transition-state theory on rev-vdW-DF2//r²SCAN+rVV10 gives the reaction Ru(tmm)(CO)3 → C7H5O3Ru* + H* (by C-H scission; Ru(tmm)(CO)3 = tricarbonyl(trimethylenemethane)ruthenium) at a full inhibitor layer of (dimethylamino)dimethyl(octyl)silane (bound by SiMe2(nOct)(NMe2) → SiC12H28N* + ½ H2; 1.9 per nm²) on clean Ru(0001) (1.57 nm² cell, gas at 10 Pa) (remark: not checked against measurements; an unconfirmed saddle; assumes that the H is carried off; no path to this product was searched; with estimated vibrations) a log10 of the net turnover frequency in s⁻¹ at 150 °C, neglecting competing reactions of -2.3, a log10 of the net turnover frequency in s⁻¹ at 250 °C, neglecting competing reactions of -2.1 and a log10 of the net turnover frequency in s⁻¹ at 350 °C, neglecting competing reactions of -1.9. r²SCAN+rVV10 predicts that the reaction Hf(NMe2)4 → C8H23HfN4* + H* (by C-H scission; Hf(NMe2)4 = tetrakis(dimethylamido)hafnium) at a full inhibitor layer of butanal (bound by butanal → C4H7O* + ½ H2; 5.4 per nm²) on clean Pt(111) (1.67 nm² cell) (remark: an unconfirmed saddle; the inhibitors move aside, over an unknown barrier; the reference layer relaxed to a lower form) has a r‡(C–H) for the reacting atoms of 1.79 angstrom, a r‡(H–Pt) for the reacting atoms of 3.32 angstrom and a r‡(C–Pt) for the reacting atoms of 3.33 angstrom. transition-state theory on ωB97M-V//r²SCAN+rVV10 predicts that (1,3-cyclohexadiene)(p-cymene)ruthenium adsorbed on non-crystalline Ta$_{2}$O$_{5}$ with 4.7 surface OH groups per square nanometer (1.27 nm² cell) (remark: not checked against measurements; one patch of a glass that a learned potential made; the slab has a lower form) has an Arrhenius activation energy of molecular desorption at 250 °C of 1.51 eV, a log10 of the rate constant for non-dissociative desorption in s⁻¹ at 150 °C of 1.1, a log10 of the rate constant for non-dissociative desorption in s⁻¹ at 250 °C of 4.6, a log10 of the rate constant for non-dissociative desorption in s⁻¹ at 350 °C of 6.9 and a log10 of the rate constant for non-dissociative desorption in s⁻¹ at 450 °C of 8.6. transition-state theory on rev-vdW-DF2//r²SCAN+rVV10 gives the reaction Ru(cymene)(chd·H)* + H2 → RuH(cymene)(chd·H)* + H* (with that H on an atom that held the fragment) on hydroxylated monoclinic ZrO2(-111), with 4.5 bridging OH per nm², carrying the product of O-H* + Ru(cymene)(chd) → O-Ru(cymene)(chd·H)* (1.33 nm² cell, gas at 10 Pa) (remark: not checked against measurements; a lower path may exist; with estimated vibrations) an Arrhenius activation energy of the surface reaction starting from the adsorbed state at 250 °C of 0.79 eV, a base-10 logarithm of the unimolecular rate constant from the adsorbed state in s⁻¹ at 250 °C of 5.0, a log10(k$_{rev}$/s⁻¹) at 250 °C of 7.9 and a log10 of forward reaction events per site per second at 250 °C, disregarding the reverse reaction of -4.1. transition-state theory on r²SCAN+rVV10 gives the reaction O-H* + RuO4 → O-RuO3(OH)* on surface-hydroxylated ($\bar{1}$11)-oriented monoclinic HfO$_{2}$ carrying 2.3 terminally bound and 2.3 bridged OH per nm² (1.31 nm² cell, gas at 10 Pa) (remark: this method missed its lab check on sticking probabilities; a lower path may exist; other bonds change too; the adsorbed and transition states count from slightly different forms of the surface; the product can fall back, so it assumes a further step that takes 1 s; the reference surface relaxed to a lower form; the surface rearranged as it relaxed) a log10 of the net turnover frequency in s⁻¹ at 150 °C, neglecting competing reactions of -5.3, a log10 of the net turnover frequency in s⁻¹ at 250 °C, neglecting competing reactions of -4.5, a log10 of the net turnover frequency in s⁻¹ at 350 °C, neglecting competing reactions of -5.7 and a log10 of the net turnover frequency in s⁻¹ at 450 °C, neglecting competing reactions of -6.8. transition-state theory on optB88-vdW//r²SCAN+rVV10 gives the reaction [C4H10O3Si]H* + Hf(NMe2)4 → [C4H10O3Si]Hf(NMe2)3* + HNMe2 (Hf(NMe2)4 = tetrakis(dimethylamido)hafnium) at a full inhibitor layer of butyltrihydroxysilane (bound by Si(nBu)(OH)3 → SiC4H11O3* + ½ H2; 5.4 per nm²), less one molecule per cell, on clean W(110) (1.48 nm² cell, gas at 10 Pa) (remark: not checked against measurements; the reference layer relaxed to a lower form; with estimated vibrations) an Arrhenius activation energy of the surface reaction starting from the adsorbed state at 250 °C of 1.21 eV, a base-10 logarithm of the unimolecular rate constant from the adsorbed state in s⁻¹ at 250 °C of -3.1, a log10(k$_{rev}$/s⁻¹) at 250 °C of 8.8 and a log10 of the probability of reaction per gas-surface collision at 250 °C of -15.4. optB88-vdW//r²SCAN+rVV10 predicts that the reaction Co(CO)2* + H2 → Co(CO)(H2)* + CO on TiN(111), with a full layer of O in the places of the next N, and H on one O in three, carrying the product of O-H* + CoCp(CO)2 → O-Co(CO)2* + CpH (0.93 nm² cell) (remark: not checked against measurements; the precursor's own reaction is doubtful) has a ΔE‡ relative to the separated reactants of 0.85 eV, a reaction energy to the adsorbed products, relative to the separated reactants of 0.82 eV, an energy of the separated products relative to the separated reactants of 1.16 eV and an energy required to desorb the gaseous product of 0.34 eV. transition-state theory on r²SCAN+rVV10 predicts that the reaction Mo(CO)5* + H2 → Mo(CO)4(H2)* + CO on wurtzite CoO(0001) with 5.7 bridging OH per nm² (a model of cobalt's native oxide), carrying the product of Mo(CO)6 → Mo(CO)5* + CO (1.40 nm² cell, gas at 10 Pa) (remark: not checked against measurements) has an E$_{a}$,des of the gaseous product at 250 °C (Arrhenius) of 0.70 eV, a log10 of the attempt frequency for desorption of the volatile product in s⁻¹ at 250 °C of 16.1 and a log10 of the first-order rate constant for desorption of the gaseous product in s⁻¹ at 250 °C of 9.4. rev-vdW-DF2//r²SCAN+rVV10 predicts that the reaction Ru(C5H5)Et(CO)2* + H2 → RuH(C5H5)(CO)2* + C2H6 on amorphous Si3N4 with 4.3 NH2 and 4.3 NH per nm², carrying the product of RuCpEt(CO)2 → RuC9H10O2* (with new covalent bonds) (1.16 nm² cell) (remark: not checked against measurements; its edge-sharing tetrahedra may be unusually reactive; one patch of a glass that a learned potential made; the reference surface relaxed to a lower form; the slab has a lower form) has a reaction energy to the adsorbed products, relative to the separated reactants of 1.40 eV, an energy of the separated products relative to the separated reactants of 1.88 eV, a ΔE$_{r}$ for non-interacting reactants going to non-interacting products, with the surface annealed of -0.70 eV and an energy required to desorb the gaseous product of 0.47 eV. transition-state theory on r²SCAN+rVV10 predicts that the reaction O-[C3H9Si]* + MoO2Cl2 → O-MoOCl2(O[C3H9Si])* at a full inhibitor layer of (dimethylamino)trimethylsilane (bound by SiMe3(NMe2) + H* → SiC3H9* + C2H7N; 2.3 per nm²), less one molecule per cell, on hydroxylated rutile SnO$_{2}$(110) surface, terminal OH density 4.7 nm⁻² and bridging OH density 4.7 nm⁻² (1.29 nm² cell, gas at 10 Pa) (remark: not checked against measurements; a structure isn't fully relaxed; from a constrained structure, not a true saddle; sensitive to the slab's thickness; with estimated vibrations) has a log₁₀ of the Arrhenius prefactor for the surface reaction starting from the adsorbed state, in s⁻¹, at 400 °C of 13.2 and a base-10 logarithm of the unimolecular rate constant from the adsorbed state in s⁻¹ at 400 °C of -1.0. rev-vdW-DF2//r²SCAN+rVV10 gives bis(ethylcyclopentadienyl)ruthenium adsorbed on a full inhibitor layer of aniline (bound by aniline → aniline*; 1.3 per nm²) on clean Ir(111) (1.59 nm² cell) (remark: not checked against measurements) an E$_{ads}$ of the molecule (negative = bound) of -1.12 eV. transition-state theory on rev-vdW-DF2//r²SCAN+rVV10 gives the reaction O-[C3H9Si]* + TiI4 → O-TiI3* + [C3H9Si]I at a full inhibitor layer of (dimethylamino)trimethylsilane (bound by SiMe3(NMe2) + H* → SiC3H9* + C2H7N; 2.8 per nm²), less one molecule per cell, on amorphous SiO2 with 4.1 OH per nm² (1.45 nm² cell, gas at 10 Pa) (remark: not checked against measurements; one patch of a glass that a learned potential made; the slab has a lower form; with estimated vibrations) a log10 of the net turnover frequency in s⁻¹ at 250 °C, neglecting competing reactions of -18.2, a log10 of the net turnover frequency in s⁻¹ at 400 °C, neglecting competing reactions of -14.4 and a log10 of the net turnover frequency in s⁻¹ at 550 °C, neglecting competing reactions of -11.9. r²SCAN+rVV10 predicts that the reaction MoF6 → MoF5* + F* on bare NiAl(110) (0.92 nm² cell) (remark: this method missed its lab check on barriers; a higher saddle may lie on the way; a lower path may exist; other bonds change too; the adsorbed molecule has a nearly broken bond) has a reaction barrier from the adsorbed state of 0.04 eV. transition-state theory on optB88-vdW//r²SCAN+rVV10 (no better than guessing on published processes) predicts that the initial uptake of tricarbonyl(trimethylenemethane)ruthenium with no inhibitor on bare Ru(0001) versus α-cristobalite SiO2(101) with 4.9 single silanols per nm² (precursor at 10 Pa) (remark: r2SCAN+rVV10 missed its lab check on sticking probabilities; first steps on ideal surfaces, not a film's selectivity; this approach missed its lab check on selectivity; uptake on Ru(0001) may be too high; uptake on hydroxylated cristobalite may be too low) has a log₁₀ of the Ru(0001)-to-hydroxylated cristobalite uptake rate ratio at 150 °C of 10.2. transition-state theory on HSE06-D3(BJ)//r²SCAN+rVV10 predicts that the reaction Mo(PhEt)2 → Mo(PhEt)* + PhEt (Mo(PhEt)2 = bis(ethylbenzene)molybdenum) on amorphous Si2N2O with 1.7 NH2, 3.4 OH and 3.4 NH per nm² (1.18 nm² cell, gas at 10 Pa) (remark: r2SCAN+rVV10 missed its lab check on sticking probabilities; a lower path may exist; a spin crossing wasn't calculated; a structure isn't fully relaxed; crowded by its periodic images; its edge-sharing tetrahedra may be unusually reactive; its electronic state is in doubt; one patch of a glass that a learned potential made; the adsorbed product is no minimum; the products lie above the transition state; the saddle may be that of another motion; the slab has a lower form; with estimated vibrations) has a log10 of the net turnover frequency in s⁻¹ at 150 °C, neglecting competing reactions of -26.1, a log10 of the net turnover frequency in s⁻¹ at 250 °C, neglecting competing reactions of -21.5, a log10 of the net turnover frequency in s⁻¹ at 350 °C, neglecting competing reactions of -18.4 and a log10 of the net turnover frequency in s⁻¹ at 450 °C, neglecting competing reactions of -16.1. transition-state theory on rev-vdW-DF2//r²SCAN+rVV10 predicts that the reaction Hf(MeCp)2Me2 → HfC12H13* + H* + CH3* + CH3* (in which further bonds part too; Hf(MeCp)2Me2 = dimethylbis(methylcyclopentadienyl)hafnium) on bare Mo(110) (1.12 nm² cell, gas at 10 Pa) (remark: this method missed its lab check on sticking probabilities; a higher saddle may lie on the way; crowded by its periodic images; other bonds change too; the adsorbed molecule has a nearly broken bond) has a log10 of the net turnover frequency in s⁻¹ at 150 °C, neglecting competing reactions of 4.1, a log10 of the net turnover frequency in s⁻¹ at 250 °C, neglecting competing reactions of 4.1, a log10 of the net turnover frequency in s⁻¹ at 350 °C, neglecting competing reactions of 4.0 and a log10 of the net turnover frequency in s⁻¹ at 450 °C, neglecting competing reactions of 4.0. transition-state theory on optB88-vdW//r²SCAN+rVV10 gives HfCl4 adsorbed on a full inhibitor layer of trimethoxy(propyl)silane (bound by Si(nPr)(OMe)3 + H* → SiC5H13O2* + CH4O; 2.0 per nm²), less one molecule per cell, on amorphous WO3 with 4.1 OH per nm² (a model of tungsten's native oxide) (1.46 nm² cell) (remark: not checked against measurements; one patch of a glass that a learned potential made; with estimated vibrations) an Arrhenius activation energy of molecular desorption at 250 °C of 1.60 eV, a log10 of the rate constant for non-dissociative desorption in s⁻¹ at 150 °C of -1.3, a log10 of the rate constant for non-dissociative desorption in s⁻¹ at 250 °C of 2.4 and a log10 of the rate constant for non-dissociative desorption in s⁻¹ at 350 °C of 4.9. r²SCAN+rVV10 gives the reaction MoCl5 → MoCl4* + Cl* at a full inhibitor layer of bis(dimethylamino)dimethylsilane (bound by SiMe2(NMe2)2 → SiC4H12N* + C2H6N*; 1.3 per nm²) on bare cubic-phase TaN(100) with a distortion (1.54 nm² cell) (remark: its electronic state is in doubt; the ideal slab's distortion is peculiar to this cell) a r‡(Mo–Cl) for the reacting atoms of 3.50 angstrom, a r‡(Mo–Ta) for the reacting atoms of 3.20 angstrom and a r‡(Cl–Ta) for the reacting atoms of 2.57 angstrom. transition-state theory on rev-vdW-DF2//r²SCAN+rVV10 predicts that the reaction CoCp(CO)2 → Co(C5H5)(CO)* + CO* (CoCp(CO)2 = dicarbonyl(cyclopentadienyl)cobalt) at a full inhibitor layer of acetylacetone (enol) (bound by Hacac → C5H7O2* + ½ H2; 2.7 per nm²), less one molecule per cell, on clean Co(0001) (1.47 nm² cell, gas at 10 Pa) (remark: not checked against measurements; from a constrained structure, not a true saddle; with estimated vibrations) has an Arrhenius activation energy of the surface reaction starting from the adsorbed state at 250 °C of 0.41 eV, a base-10 logarithm of the unimolecular rate constant from the adsorbed state in s⁻¹ at 250 °C of 9.1 and a log10 of forward reaction events per site per second at 250 °C, disregarding the reverse reaction of 4.2. transition-state theory on HSE06-D3(BJ)//r²SCAN+rVV10 gives MoO2Cl2 adsorbed on a full inhibitor layer of aniline (bound by aniline + OH* → C6H6N* + H2O; 3.3 per nm²) on OH-terminated hexagonal La$_{2}$O$_{3}$(0001) at a coverage of 10.0 OH nm⁻² (1.20 nm² cell) (remark: not checked against measurements; the slab has a lower form; the surface has many forms, and lower ones may exist; with estimated vibrations) an Arrhenius activation energy of molecular desorption at 400 °C of 0.75 eV, a log10 of the rate constant for non-dissociative desorption in s⁻¹ at 250 °C of 9.2, a log10 of the rate constant for non-dissociative desorption in s⁻¹ at 400 °C of 10.8 and a log10 of the rate constant for non-dissociative desorption in s⁻¹ at 550 °C of 11.8. transition-state theory on HSE06-D3(BJ)//r²SCAN+rVV10 predicts that the reaction MoCl5 → MoCl4(Cl)* + Cl* (in which the surface's Si-Cl bond parts, with what it took from the surface in brackets) on Si(100)-(2×1), with one Cl on each dimer atom (1.18 nm² cell, gas at 10 Pa) (remark: r2SCAN+rVV10 missed its lab check on sticking probabilities; the product can fall back, so it assumes a further step that takes 1 s) has a log10 of the net turnover frequency in s⁻¹ at 150 °C, neglecting competing reactions of -8.4, a log10 of the net turnover frequency in s⁻¹ at 250 °C, neglecting competing reactions of -9.3, a log10 of the net turnover frequency in s⁻¹ at 350 °C, neglecting competing reactions of -9.8 and a log10 of the net turnover frequency in s⁻¹ at 450 °C, neglecting competing reactions of -10.2. RPBE//r²SCAN+rVV10 predicts that tris(acetylacetonato)ruthenium adsorbed on pristine C54-TiSi$_{2}$(001) (1.57 nm² cell) (remark: not checked against measurements; crowded by its periodic images; the adsorbed molecule has a nearly broken bond; the slab has a lower form) has an E$_{ads}$ of the molecule (negative = bound) of -2.87 eV. transition-state theory on r²SCAN+rVV10 predicts that the reaction Ru(C6H6)(chd) → Ru(chd)* + C6H6* (Ru(C6H6)(chd) = (benzene)(1,3-cyclohexadiene)ruthenium) on bare Cu(111) (0.88 nm² cell, gas at 10 Pa) (remark: this method missed its lab check on sticking probabilities; from a constrained structure, not a true saddle; with estimated vibrations) has a log₁₀ of the Arrhenius prefactor for the surface reaction starting from the adsorbed state, in s⁻¹, at 250 °C of 12.6 and a base-10 logarithm of the unimolecular rate constant from the adsorbed state in s⁻¹ at 250 °C of -3.5. HSE06-D3(BJ)//r²SCAN+rVV10 gives bis(cyclopentadienyl)ruthenium adsorbed on clean amorphous Al$_{2}$O$_{3}$ (1.11 nm² cell) (remark: not checked against measurements; includes a rearrangement of the surface; one patch of a glass that a learned potential made) an E$_{ads}$ of the molecule (negative = bound) of -1.28 eV. transition-state theory on optB88-vdW//r²SCAN+rVV10 predicts that the reaction Mo(C6H6)2 → C12H11Mo* + H* (by C-H scission, and then H2O leaves to the gas, taking the surface's OH with it) on amorphous MoO$_{3}$ with 4.1 OH/nm² (model of the native oxide on Mo) (1.46 nm² cell, gas at 10 Pa) (remark: r2SCAN+rVV10 missed its lab check on sticking probabilities; a higher saddle may lie on the way; a lower path may exist; a structure isn't fully relaxed; an upper limit; its electronic state is in doubt; one patch of a glass that a learned potential made; other bonds change too; the path was followed in a higher electronic state) has a log10 of the net turnover frequency in s⁻¹ at 150 °C, neglecting competing reactions of 1.2, a log10 of the net turnover frequency in s⁻¹ at 250 °C, neglecting competing reactions of 4.0, a log10 of the net turnover frequency in s⁻¹ at 350 °C, neglecting competing reactions of 4.1 and a log10 of the net turnover frequency in s⁻¹ at 450 °C, neglecting competing reactions of 4.1. transition-state theory on HSE06-D3(BJ)//r²SCAN+rVV10 (no better than guessing on published processes) predicts that the initial uptake of bis(cyclopentadienyl)dimethylhafnium with no inhibitor on oxidised Co versus amorphous SiO$_{2}$ pair: wurtzite CoO(0001) (5.7 bridging OH nm⁻²) against SiO$_{2}$ with 4.1 OH nm⁻² (precursor at 10 Pa) (remark: r2SCAN+rVV10 missed its lab check on sticking probabilities; first steps on ideal surfaces, not a film's selectivity; one patch of a glass that a learned potential made; the slab has a lower form; this approach missed its lab check on selectivity; uptake on oxidised Co is rough) has a log10(rate on oxidised Co / rate on SiO$_{2}$) at 150 °C of -3.4, a log10(rate on oxidised Co / rate on SiO$_{2}$) at 250 °C of -3.9 and a log10(rate on oxidised Co / rate on SiO$_{2}$) at 350 °C of -4.2. transition-state theory on r²SCAN+rVV10 predicts that MoCl5 adsorbed on a full inhibitor layer of (dimethylamino)trimethylsilane (bound by SiMe3(NMe2) + H* → SiC3H9* + C2H7N; 3.3 per nm²) on Si0.5Ge0.5(100), with OH on each dimer's Si and H on its Ge, on alternate sides of the row (1.22 nm² cell, gas at 10 Pa) (remark: not checked against measurements; one random arrangement of the alloy; with estimated vibrations) has a lg θ$_{eq}$ for molecular adsorption at 400 °C, with no reactions considered of -8.0.